At the r2SCAN+rVV10 level, a monolayer of GeS isostructural with SnS (coherent single-domain switching under -1% biaxial strain, lattice vectors fixed) (remark: not checked against measurements; the gap closes away from the polar form, so it's sensitive to the k-mesh) shows a FE switching barrier height of 573.61 meV per 4-atom cell.
At the DFT-LDA level, single-layer SnS with the SnS structure (at -2% strain along the zigzag axis with the other axis held, uniform polarization reversal at fixed lattice) (remark: not checked against measurements) shows a FE switching barrier height of 1.08 meV per 4-atom cell.
At the HSE06 on r2SCAN+rVV10 geometries level, a monolayer of GeSe isostructural with SnS (uniform polarization reversal at fixed lattice) (remark: not checked against measurements; not at this method's own saddle) shows a FE switching barrier height of 366.29 meV per 4-atom cell.
At the r2SCAN meta-GGA level, a monolayer of SnSe isostructural with SnS (coherent single-domain switching under +2% biaxial strain, lattice vectors fixed) (remark: not checked against measurements) shows a FE switching barrier height of 148.74 meV per 4-atom cell.
At the HSE06 on r2SCAN+rVV10 geometries level, an SnS-type monolayer of SnTe (at -1% biaxial strain, uniform polarization reversal at fixed lattice) (remark: not checked against measurements; rough at this method's coarser settings; not at this method's own saddle) shows a FE switching barrier height of 7.33 meV per 4-atom cell.